Ta8ON11 (Pm), no spin
functional: r²SCAN
density: 13.46 g/cc
cohesive energy of the solid: 7.34 eV atom⁻¹
DOS at the Fermi level: 0.234 per eV per atom

orthorhombic Y2Pt (Pnma, #62)
functional: r²SCAN
density: 8.20 g/cc
formation energy with respect to competing phases: -18 meV atom⁻¹
cohesive energy of the solid: 5.64 eV atom⁻¹
DOS at the Fermi level: 0.93 per eV per atom

tetragonal In2AlP3 (I-4m2, #119)
functional: r²SCAN
density: 4.06 g/cc
formation energy with respect to competing phases: 15 meV atom⁻¹
cohesive energy of the solid: 3.58 eV atom⁻¹

tetragonal YZrSn (I4/mmm, #139)
functional: r²SCAN
density: 6.27 g/cc
formation energy with respect to competing phases: 27 meV atom⁻¹
cohesive energy of the solid: 5.04 eV atom⁻¹
DOS at the Fermi level: 0.57 per eV per atom

orthorhombic ZrCoCu (Cmcm, #63)
functional: r²SCAN
density: 8.18 g/cc
formation energy with respect to competing phases: 90 meV atom⁻¹
cohesive energy of the solid: 4.93 eV atom⁻¹
DOS at the Fermi level: 0.73 per eV per atom

tetragonal YVO4 (I4_1/amd, #141)
functional: r²SCAN
density: 4.24 g/cc
formation energy with respect to competing phases: -203 meV atom⁻¹
cohesive energy of the solid: 6.64 eV atom⁻¹
measured: density 4.23 g/cm³ (single crystal, 300 K)

Y4C2Cl5 (C2/m)
functional: r2SCAN+rVV10
density: 3.88 g/cc
formation energy with respect to competing phases: 63 meV atom⁻¹
cohesive energy of the solid: 5.50 eV atom⁻¹
DOS at the Fermi level: 0.16 per eV per atom

rhombohedral ZnAlSbTe (R3m, #160)
functional: r2SCAN+rVV10
density: 4.95 g/cc
formation energy with respect to competing phases: 9 meV atom⁻¹
cohesive energy of the solid: 3.06 eV atom⁻¹

cubic Zr3Zn3C (Fd-3m, #227)
functional: r²SCAN
density: 7.08 g/cc
formation energy with respect to competing phases: -8 meV atom⁻¹
cohesive energy of the solid: 4.72 eV atom⁻¹
DOS at the Fermi level: 0.70 per eV per atom

orthorhombic PtSiSb (Pbca, #61)
functional: r2SCAN+rVV10
density: 9.86 g/cc
formation energy with respect to competing phases: -24 meV atom⁻¹
cohesive energy of the solid: 5.07 eV atom⁻¹

Ni7RhSi8 (P-1)
functional: r²SCAN
density: 6.28 g/cc
formation energy with respect to competing phases: 2 meV atom⁻¹
cohesive energy of the solid: 5.23 eV atom⁻¹
DOS at the Fermi level: 0.25 per eV per atom

rhombohedral Sn2Te3 (R-3m, #166)
functional: HSE06+D3
density: 7.00 g/cc
formation energy with respect to competing phases: 5 meV atom⁻¹

monoclinic Ba5In (C2/m, #12)
functional: r2SCAN+rVV10
density: 4.02 g/cc
formation energy with respect to competing phases: 34 meV atom⁻¹
cohesive energy of the solid: 2.50 eV atom⁻¹
DOS at the Fermi level: 0.89 per eV per atom

cubic CaCu3Mn2Ru2O12 (Pn-3, #201)
functional: r²SCAN
density: 6.22 g/cc
formation energy with respect to competing phases: 14 meV atom⁻¹
cohesive energy of the solid: 4.89 eV atom⁻¹
DOS at the Fermi level: 0.22 per eV per atom

trigonal InSiTe3 (P-31m, #162)
functional: r2SCAN+rVV10
density: 5.56 g/cc
formation energy with respect to competing phases: -39 meV atom⁻¹
cohesive energy of the solid: 3.27 eV atom⁻¹

cubic Ti6IrGa (Pm-3, #200)
functional: r²SCAN
density: 7.14 g/cc
formation energy with respect to competing phases: 9 meV atom⁻¹
cohesive energy of the solid: 5.23 eV atom⁻¹
DOS at the Fermi level: 0.65 per eV per atom

monoclinic Ag2ZnSiO4 (Pc, #7)
functional: r²SCAN
density: 5.97 g/cc
formation energy with respect to competing phases: 15 meV atom⁻¹
cohesive energy of the solid: 4.51 eV atom⁻¹

Y3AlS6 (Cmc21)
functional: r2SCAN+rVV10
density: 3.57 g/cc
formation energy with respect to competing phases: -2 meV atom⁻¹
cohesive energy of the solid: 5.67 eV atom⁻¹

Zr5Sb3N (P63/mcm)
functional: r²SCAN
density: 7.82 g/cc
formation energy with respect to competing phases: 30 meV atom⁻¹
cohesive energy of the solid: 5.58 eV atom⁻¹
DOS at the Fermi level: 0.64 per eV per atom

rhombohedral AlSiTe (R-3m, #166)
functional: r²SCAN
density: 3.61 g/cc
formation energy with respect to competing phases: 1 meV atom⁻¹
cohesive energy of the solid: 3.82 eV atom⁻¹

Sr2MgPt7P3 (I-4m2)
functional: r²SCAN
density: 12.11 g/cc
formation energy with respect to competing phases: -42 meV atom⁻¹
cohesive energy of the solid: 5.23 eV atom⁻¹
DOS at the Fermi level: 0.39 per eV per atom

tetragonal Ni2AuAl (P4/mmm, #123)
functional: r²SCAN
density: 11.08 g/cc
formation energy with respect to competing phases: 71 meV atom⁻¹
cohesive energy of the solid: 4.39 eV atom⁻¹
DOS at the Fermi level: 0.50 per eV per atom

orthorhombic Pr2Cu2Sn3 (Cmcm, #63)
functional: r2SCAN+rVV10
density: 7.82 g/cc
formation energy with respect to competing phases: 19 meV atom⁻¹
DOS at the Fermi level: 0.21 per eV per atom

orthorhombic Th3Au4Si4 (Immm, #71)
functional: r²SCAN
density: 11.60 g/cc
formation energy with respect to competing phases: -27 meV atom⁻¹
cohesive energy of the solid: 5.30 eV atom⁻¹
DOS at the Fermi level: 0.34 per eV per atom

orthorhombic MoPd (Pmma, #51)
functional: r²SCAN
density: 11.22 g/cc
formation energy with respect to competing phases: 73 meV atom⁻¹
cohesive energy of the solid: 4.85 eV atom⁻¹
DOS at the Fermi level: 0.75 per eV per atom

tetragonal Sr15Ge16RuO48 (I4mm, #107)
functional: r²SCAN
density: 6.30 g/cc
formation energy with respect to competing phases: 126 meV atom⁻¹
cohesive energy of the solid: 5.22 eV atom⁻¹
DOS at the Fermi level: 0.06 per eV per atom

CsCl-type ZrOs
functional: r²SCAN
density: 13.33 g/cc
formation energy with respect to competing phases: -114 meV atom⁻¹
cohesive energy of the solid: 7.53 eV atom⁻¹
DOS at the Fermi level: 0.18 per eV per atom

tetragonal Lu5Si4 (P4_12_12, #92)
functional: r²SCAN
density: 8.63 g/cc
formation energy with respect to competing phases: 20 meV atom⁻¹
cohesive energy of the solid: 5.27 eV atom⁻¹
DOS at the Fermi level: 0.54 per eV per atom
measured: Lu5Si4 (phase not stated): density 8.658 g/cm³ (X-ray)

La4Sb3S (P2/c)
functional: r²SCAN
density: 6.03 g/cc
formation energy with respect to competing phases: 29 meV atom⁻¹
cohesive energy of the solid: 5.01 eV atom⁻¹
DOS at the Fermi level: 0.30 per eV per atom

LaAuIn (P-62m)
functional: r2SCAN+rVV10
density: 9.98 g/cc
formation energy with respect to competing phases: -50 meV atom⁻¹
cohesive energy of the solid: 4.42 eV atom⁻¹
DOS at the Fermi level: 0.44 per eV per atom

cubic ScPd2Sb (Fm-3m, #225)
functional: r²SCAN
density: 8.90 g/cc
formation energy with respect to competing phases: 105 meV atom⁻¹
cohesive energy of the solid: 4.54 eV atom⁻¹
DOS at the Fermi level: 0.32 per eV per atom

tetragonal Y2Cd (I4/mmm, #139)
functional: r²SCAN
density: 5.59 g/cc
formation energy with respect to competing phases: 27 meV atom⁻¹
cohesive energy of the solid: 3.36 eV atom⁻¹
DOS at the Fermi level: 0.68 per eV per atom